| Compound | Space group | Method | Result |
|---|---|---|---|
| Ba2Au7Zn | P-4m2 | r2SCAN meta-GGA | field gradient Vzz (Ba) -1.21 ×10²¹ V/m²; field gradient's asymmetry (Ba) 0.85; quadrupole coupling size (Ba) 6.88 MHz; highest NQR line (Ba) 3.83 MHz; field gradient Vzz (Zn) 2.95 ×10²¹ V/m²; field gradient's asymmetry (Zn) 0.00 |
| Y3Cu4Ga4 | Immm, orthorhombic | r2SCAN meta-GGA | electrons per atom (filled shells, Y 4d) 2.1; band centre from the Fermi level (filled shells, Y 4d) -2.14 eV; electrons per atom (filled shells, Cu 3d) 9.7; band centre from the Fermi level (filled shells, Cu 3d) -3.06 eV; electrons per atom (filled shells, Ga 4s) 1.2; band centre from the Fermi level (filled shells, Ga 4s) -6.42 eV |